DFT results

Q: What does vdW-DF2 give for trigonal Hg2TlKSb2 (space group P-3m1) (remark: without LO-TO splitting)?
A: The top optical phonon is 101 cm-1.

Task: estimate the HSE06+D3(BJ) result for WPtS2Se2 (space group Pm).
Answer: density of states within about 0.2 eV of the Fermi level 0.381 states/eV per atom